First-principles data

diamond(111) contacted by Y<sub>3</sub>Ge<sub>5</sub> was studied in r2SCAN with HSE06 band edges (remark: this method failed its lab check), where its electron barrier equals 4.11 eV and its hole barrier equals 1.19 eV.